Computed values

1. LiBr(100)/Si(100) stack: r²SCAN+rVV10 work of separation 0.406 J/m², shortest distance across the interface 2.90 Å, interface dipole potential -0.170 eV
2. SnO<sub>2</sub>(100)/Cu<sub>3</sub>NbSe<sub>4</sub>(110) junction: r²SCAN+rVV10 with HSE06 band edges valence-band edge of SnO<sub>2</sub> above that of Cu<sub>3</sub>NbSe<sub>4</sub> -2.63 eV, conduction-band edge of SnO<sub>2</sub> above that of Cu<sub>3</sub>NbSe<sub>4</sub> -1.93 eV
3. CdCl<sub>2</sub>(0001)/Na<sub>2</sub>Te(111) junction: r²SCAN+rVV10 with HSE06 band edges valence-band edge of CdCl<sub>2</sub> above that of Na<sub>2</sub>Te -4.38 eV, conduction-band edge of CdCl<sub>2</sub> above that of Na<sub>2</sub>Te -2.24 eV
4. monolayer ZrSe2 on HfN(100): r²SCAN+rVV10 unrelaxed W<sub>sep</sub> 1.89 J/m², interface distance d 2.72 Å, work function Φ of the contact 2.29 eV, vacuum level change (sheet-covered minus bare surface) 2.66 eV
5. Mn2 O1 Ti4 [Fd-3m]: r²SCAN modulus of rigidity (G) 84 GPa, elastic modulus 205 GPa
6. Ag(110) on BaSnO<sub>3</sub>(110), lattice match 2: r²SCAN+rVV10 with HSE06 band edges (remark: this method failed a lab check: a barrier's change between two metals on one substrate) electron injection barrier -0.309 eV, hole injection barrier 2.89 eV
7. Ir(110)/Sr<sub>3</sub>Ti<sub>2</sub>O<sub>7</sub>(001) stack, lattice match 2: r²SCAN+rVV10 (remark: this method failed a lab check: work of separation) work of separation 1.90 J/m²
8. CdO(100)/TeO<sub>3</sub>(10-11) stack: r²SCAN+rVV10 work of separation 1.35 J/m², shortest distance across the interface 1.93 Å, interface dipole potential -3.24 eV
9. strontium zinc oxide [Pnma], partner: Pt(111): r²SCAN adhesion work on the Pt(111) surface (r2SCAN meta-GGA) 0.81 J/m²
10. Ti<sub>5</sub>Se<sub>4</sub>(100)/Zn<sub>2</sub>SnO<sub>4</sub>(010) [spinel (110)] stack: r²SCAN+rVV10 shortest distance across the interface 1.72 Å, interface dipole potential -0.778 eV
11. B4 In1 Ta2 Ti1 [Pmmm]: r²SCAN (remark: the crystal is unstable) energy liberated by reaction with solid Al 1.29 eV per Al atom
12. IrNb on amorphous Al2O3: r²SCAN with HSE06 band edges (remark: a learned potential made the glass; doubtful) hole injection barrier 4.28 eV
13. WSi<sub>2</sub>(001)/AlSb(100) stack, lattice match 2: r²SCAN+rVV10 shortest distance across the interface 2.59 Å, interface dipole potential -0.144 eV
14. Y<sub>2</sub>MoO<sub>6</sub>(100)/Ga<sub>2</sub>AsP(001) [zincblende (100)] junction: r²SCAN+rVV10 with HSE06 band edges valence-band edge of Y<sub>2</sub>MoO<sub>6</sub> above that of Ga<sub>2</sub>AsP -2.85 eV, conduction-band edge of Y<sub>2</sub>MoO<sub>6</sub> above that of Ga<sub>2</sub>AsP -1.27 eV
15. LaSn<sub>3</sub>(110)/KBr(100) stack, lattice match 2: r²SCAN+rVV10 shortest distance across the interface 3.19 Å, interface dipole potential 1.04 eV
16. Os(0001)–TaC(110) interface: r²SCAN+rVV10 work of separation 5.29 J/m², work of adhesion (limited to the metal's work of cohesion) 5.29 J/m², contact angle 63.2 °, interface spacing 2.09 Å
17. sulphur dioxide [Aea2]: TASK theoretical TASK band gap indirectness (E<sub>dir</sub> − E<sub>g</sub>) 0.76 eV
18. Sn/Si(100) stack: r²SCAN with HSE06 band edges electron injection barrier 0.658 eV, hole injection barrier 0.461 eV [experimental value: Sn on Si: Schottky barrier for electrons = 0.58 eV (100 to 200 K, n-type, polycrystalline contact, (111) and (100) faces, C-V)]
19. TmTl(100)/MnSe(100) stack: r²SCAN+rVV10 shortest distance across the interface 2.85 Å, interface dipole potential -0.0319 eV
20. Nb<sub>4</sub>O<sub>5</sub>(201)/BeS(111)B stack, lattice match 2: r²SCAN+rVV10 (remark: this method failed a lab check: work of separation) work of separation 1.71 J/m²
21. WSe<sub>2</sub>/Mo<sub>x</sub>W<sub>1−x</sub>Te<sub>2</sub> (x = 0.25) bilayer: r²SCAN+rVV10 interlayer binding energy per unit area 17.4 meV/Å^2, interlayer separation 3.72 Å, interface dipole energy 0.0517 eV
22. SrCl<sub>2</sub>(110)/SrCN<sub>2</sub>(01-12) stack: r²SCAN+rVV10 work of separation 0.635 J/m², shortest distance across the interface 2.54 Å, interface dipole potential 0.300 eV
23. Ti<sub>8</sub>C<sub>5</sub>(0001)/Li<sub>2</sub>S(111) stack: r²SCAN+rVV10 (remark: this method failed a lab check: work of separation) work of separation 0.734 J/m²
24. TmIn<sub>3</sub>(100)/BaS(100) stack, lattice match 2: r²SCAN+rVV10 (remark: this method failed a lab check: work of separation) work of separation 0.608 J/m²
25. Fm-3m Co2MnSi(211) on P4/nmm LaCuOS(101): r²SCAN+rVV10 (remark: this method failed a lab check: work of separation) work of separation 1.95 J/m²
26. ZnSe/ZnS0.5Se0.5 on GaAs(001): HSE06 + spin-orbit coupling conduction-band edge of ZnS<sub>0.5</sub>Se<sub>0.5</sub> above that of ZnSe 0.0850 eV, valence-band edge of ZnSe above that of ZnS<sub>0.5</sub>Se<sub>0.5</sub> 0.194 eV, theoretical band gap E<sub>g</sub> of ZnSe 2.32 eV, theoretical band gap E<sub>g</sub> of ZnS<sub>0.5</sub>Se<sub>0.5</sub> 2.60 eV
27. InAs/GaAs0.4375Sb0.5625 on InP(001): HSE06 + spin-orbit coupling conduction-band edge of GaAs<sub>0.4375</sub>Sb<sub>0.5625</sub> above that of InAs 0.669 eV, valence-band edge of InAs above that of GaAs<sub>0.4375</sub>Sb<sub>0.5625</sub> -0.295 eV, theoretical band gap E<sub>g</sub> of InAs 0.319 eV, theoretical band gap E<sub>g</sub> of GaAs<sub>0.4375</sub>Sb<sub>0.5625</sub> 0.693 eV
28. Fm-3m SrSe(100) on I4/mmm Ca4P2O(001): r²SCAN+rVV10 with HSE06 band edges valence-band edge of SrSe above that of Ca<sub>4</sub>P<sub>2</sub>O -0.857 eV, conduction-band edge of SrSe above that of Ca<sub>4</sub>P<sub>2</sub>O 0.0468 eV
29. Pnma SrHfO3(010) on P4/nmm AgLaOS(102), fit 3: r²SCAN+rVV10 work of separation 1.50 J/m², shortest distance across the interface 2.11 Å, interface dipole potential 0.373 eV
30. AlN(11-20)/HfO<sub>2</sub>(010) (Pbca) stack: r²SCAN+rVV10 work of separation 4.75 J/m², shortest distance across the interface 1.76 Å, interface dipole potential -0.910 eV
31. bcc W(110) on trigonal SiO<sub>2</sub>(10-10): r²SCAN+rVV10 with HSE06 band edges (remark: this method failed a lab check: a barrier's change between two metals on one substrate) electron injection barrier 3.47 eV, hole injection barrier 4.39 eV [experimental value: W on SiO2 (amorphous): Schottky barrier for electrons = 3.6 eV (film, 300 K, photoelectric threshold, metal into oxide, internal photoemission)]
32. Pm-3m KMgF3(100) on I41/amd TiO2(112): r²SCAN+rVV10 work of separation 0.659 J/m², shortest distance across the interface 2.15 Å, interface dipole potential 0.411 eV